First-principles data

[LC-ωPBE-D3(BJ)/SMD//B3LYP-D4 with no outer waters and a literature proton hydration energy] loss of H⁺ from [Zn(C10H13N2O8)]⁻ to give [Zn(C10H12N2O8)]²⁻ in aqueous solution, ligand, in any protonation state: ethylenediaminetetraacetate (remark: the same calculation in ωB97M-V/SMD missed its lab check; the method's mean absolute error on like measurements is 4.1 log units): pKa at 25 °C = 4.2
[ωB97M-V/C-PCM//B3LYP-D4 with no outer waters and a literature proton hydration energy] reaction [Y(C2H5O7P2)(H2O)6] ⇌ [Y(C2H4O7P2)(H2O)4]⁻ + 2 H2O + H⁺ in aqueous solution, ligand, in any protonation state: 1-hydroxyethane-1,1-diphosphonate (remark: the same calculation in ωB97M-V/SMD missed its lab check): pKa at 25 °C = 10.6
[DLPNO-CCSD(T)/CBS//B3LYP-D4 plus ωB97M-V/SMD solvation with no outer waters and a literature proton hydration energy] H⁺ release from [Hg(C3H4N2)(H2O)5]²⁺ yielding [Hg(C3H4N2)(OH)(H2O)]⁺ + 3 H2O in water, ligand, in any protonation state: imidazole (remark: the same calculation in ωB97M-V/SMD missed its lab check; the method's mean absolute error on like measurements is 4.4 log units): pKa at 25 °C = -8.3
[LC-ωPBE-D3(BJ)/SMD//B3LYP-D4 with no outer waters and a literature proton hydration energy] the aqueous equilibrium [Bi(C6H6O7)(H2O)5]⁺ ⇌ [Bi(C6H5O7)(H2O)4] + H2O + H⁺, ligand, in any protonation state: citrate (remark: the same calculation in ωB97M-V/SMD missed its lab check; the method's mean absolute error on like measurements is 4.1 log units): pKa at 25 °C = -2.9
[ωB97M-V/SMD//B3LYP-D4 with no outer waters and a literature proton hydration energy] acid ionization [Ge(C3H2O4)2(H2O)2](aq) ⇌ H⁺(aq) + [Ge(C3H2O4)2(OH)(H2O)]⁻(aq), ligand, in any protonation state: malonate (remark: this method missed its lab check; the method's mean absolute error on like measurements is 4.1 log units): pKa at 25 °C = -6.7, standard Gibbs energy of reaction at 25 °C = -38.3 kJ/mol
[ωB97M-V/C-PCM//B3LYP-D4 with no outer waters and a literature proton hydration energy] the aqueous equilibrium [Mn(C2H6O7P2)(H2O)4] ⇌ [Mn(C2H5O7P2)(H2O)4]⁻ + H⁺, ligand, in any protonation state: 1-hydroxyethane-1,1-diphosphonate (remark: the same calculation in ωB97M-V/SMD missed its lab check): pKa at 25 °C = 8.8
[ωB97M-V/SMD//B3LYP-D4 with 12 explicit outer waters] the aqueous equilibrium [Cd(C6H6O7)(H2O)3] + 2 H2O ⇌ [Cd(C6H5O7)(H2O)5]⁻ + H⁺, ligand, in any protonation state: citrate (remark: this method missed its lab check; the method's mean absolute error on like measurements is 1.6 log units): pKa at 25 °C = 1.5, standard Gibbs energy of reaction at 25 °C = 8.7 kJ/mol
[r²SCAN-D4/SMD//B3LYP-D4 with no outer waters and a literature proton hydration energy] the aqueous equilibrium [Au(C5H7O2)(H2O)3]²⁺ ⇌ [Au(C5H7O2)(OH)(H2O)2]⁺ + H⁺, ligand, in any protonation state: acetylacetonate (remark: the same calculation in ωB97M-V/SMD missed its lab check; the method's mean absolute error on like measurements is 4.0 log units; a structure keeps a stray imaginary mode): pKa at 25 °C = -9.2
[ωB97M-V/SMD//B3LYP-D4 with 12 explicit outer waters] acid ionization [Hf(C3H2O4)2(H2O)3](aq) ⇌ H⁺(aq) + [Hf(C3H2O4)2(OH)(H2O)2]⁻(aq), ligand, in any protonation state: malonate (remark: this method missed its lab check; the method's mean absolute error on like measurements is 1.6 log units): pKa at 25 °C = 4.2, standard Gibbs energy of reaction at 25 °C = 23.8 kJ/mol
[r²SCAN-D4/SMD//B3LYP-D4 with no outer waters and a literature proton hydration energy] formation of neutral [Sc(C2O4)(OH)(H2O)4] and H⁺ from the [Sc(C2O4)(H2O)5]⁺ cation in water, ligand, in any protonation state: oxalate (remark: the same calculation in ωB97M-V/SMD missed its lab check; the method's mean absolute error on like measurements is 4.0 log units): pKa at 25 °C = 3.4
[ωB97M-V/SMD//B3LYP-D4 with 12 explicit outer waters] the aqueous equilibrium [TaO(C2HO4)(C2O4)(H2O)2] ⇌ [Ta(C2O4)2(OH)2(H2O)]⁻ + H⁺, ligand, in any protonation state: oxalate (remark: this method missed its lab check; the method's mean absolute error on like measurements is 1.6 log units): pKa at 25 °C = -0.8, standard Gibbs energy of reaction at 25 °C = -4.3 kJ/mol
[ωB97M-V/C-PCM//B3LYP-D4 with no outer waters and a literature proton hydration energy] loss of H⁺ from [Ru(C6H4O2)2(H2O)2]⁻ to give [Ru(C6H4O2)2(OH)(H2O)]²⁻ in aqueous solution, ligand, in any protonation state: catecholate (remark: the same calculation in ωB97M-V/SMD missed its lab check): pKa at 25 °C = 12.6
[r²SCAN-D4/SMD//B3LYP-D4 with no outer waters and a literature proton hydration energy] the aqueous equilibrium [Cu(C2H3N3)2(H2O)3]²⁺ ⇌ [Cu(C2H2N3)(C2H3N3)(H2O)3]⁺ + H⁺, ligand, in any protonation state: 1,2,4-triazole (remark: the same calculation in ωB97M-V/SMD missed its lab check; the method's mean absolute error on like measurements is 4.0 log units): pKa at 25 °C = 3.2
[PBE0-D3(BJ)/SMD//B3LYP-D4 with no outer waters and a literature proton hydration energy] reaction [Ca(C5H7O2)(H2O)5]⁺ ⇌ [Ca(C5H7O2)(OH)(H2O)3] + H2O + H⁺ in aqueous solution, ligand, in any protonation state: acetylacetonate (remark: the same calculation in ωB97M-V/SMD missed its lab check; the method's mean absolute error on like measurements is 4.1 log units): pKa at 25 °C = 16.6
[PBE0-D3(BJ)/SMD//B3LYP-D4 with 12 explicit outer waters] ionization of [Pt(C6H5N3)(H2O)3]²⁺ in water to H⁺ and the conjugate base [Pt(C6H5N3)(OH)(H2O)2]⁺, ligand, in any protonation state: benzotriazole (remark: the same calculation in ωB97M-V/SMD missed its lab check; the method's mean absolute error on like measurements is 2.2 log units): pKa at 25 °C = 3.2
[ωB97M-V/SMD//B3LYP-D4 with no outer waters and a literature proton hydration energy] aqueous-phase deprotonation step [Zr(H3SiO4)2(OH)2(H2O)3] → [Zr(H3SiO4)2(OH)3(H2O)]⁻ + H2O + H⁺, ligand, in any protonation state: silicate (remark: this method missed its lab check; the method's mean absolute error on like measurements is 4.1 log units): pKa at 25 °C = 3.0, standard Gibbs energy of reaction at 25 °C = 16.9 kJ/mol